Calculated properties

MACE-MPA-0 (machine-learned potential) gives Ge2S3Se (Imm2) a K0 of 57 GPa. PBE+D3(BJ) predicts that InPS₂Te₂ (C2) (remark: doubtful: the gap is so narrow that the bands may be inverted) has a CBM effective mass of 0.36 m₀. PET-OMAD-S+D3(BJ) (machine-learned potential) predicts that ordered GaTe₀.₅Se₀.₅ (P6̄m2) has an E_form of -0.4 eV atom⁻¹. DFT (PBEsol) predicts that Pd₅Cu₂ (C2/m) (+3.6% shear strain between [100] and [010]) has an average DOS within approximately ±0.2 eV of the Fermi level of 1.248 states/eV per atom. DFT (PBEsol) predicts that Ti₂Pd₃ (Cmcm) (+2.4% shear strain between [010] and [001]) has an average DOS within approximately ±0.2 eV of the Fermi level of 0.805 states/eV per atom, an E(ε) − E(0) of 0.487 meV/atom and a shear stress τ of 0.437 GPa. revTPSS predicts that NbWMoSi6 (Fmm2) (-2.4% biaxial strain in the (001) plane) has an average DOS within approximately ±0.2 eV of the Fermi level of 0.271 states/eV per atom. DFT (PBEsol) gives CuCd (Pm3̄m) (on the lattice of CuZn) a mean nearest-neighbor separation of 2.514 angstrom and an average Cd-site bond length (8 nearest neighbors) of 2.514 angstrom. DFT (PBEsol) gives ordered Zr₀.₅Ti₀.₅Cu (P4mm) (+1% biaxial strain in the (001) plane) (remark: doubtful) an average DOS within approximately ±0.4 eV of the Fermi level of 1.115 states/eV per atom, a largest local magnetic moment (spin contribution) of 0.710 μ_B and an E(ε) − E(0) of 0.479 meV/atom. DFT (PBEsol) predicts that FeCo₂Ni (P4/mmm) (+3.6% biaxial strain in the (001) plane, other dimensions held) has an average DOS within approximately ±0.2 eV of the Fermi level of 1.171 states/eV per atom, an average electron speed at the Fermi level of 2.704 10⁵ m/s, a DOS spin polarization near EF of -71.38 %, a largest local magnetic moment (spin contribution) of 2.534 μ_B, an E(ε) − E(0) of 37.88 meV/atom and an average in-plane stress (tensile positive) of 14.87 GPa. DFT (PBEsol) gives lithium metaborate (I4̄2d) (-1.5% uniaxial strain along [001], other dimensions held) a relative permittivity εr (electronic contribution, averaged over directions) of 2.974, a n∞ (orientational average) of 1.724 and an optical birefringence (extraordinary minus ordinary) of 0.017. DFT (PBEsol) gives ZnCdNb2O7 (Imma) an E_form of -2.1 eV atom⁻¹. SevenNet-l3i5 (machine-learned potential) predicts that PtPdGe2 (Pmc21) (remark: without LO-TO splitting) has a highest optical phonon frequency at Γ of 211 1/cm. PBE+U gives RbKCo₂F₈ (Pmmn) a unit cell dimension a of 7.756 angstrom, a lattice constant b of 7.764 angstrom and a c lattice constant of 6.095 angstrom. MACE-MPA-0+D3(BJ) (machine-learned potential) gives TaSbO5 (I4mm) (remark: without LO-TO splitting) a highest optical phonon frequency at Γ of 967 1/cm. PBE+D3(BJ) predicts that Sn₃SSe₅ (P3m1) has a mh* (harmonic average over directions) of 0.576 m₀. PBE0@PBE gives In₂BAlN₄ (Pm) a theoretical smallest valence-to-conduction band gap at the same k-point of 2.568 eV.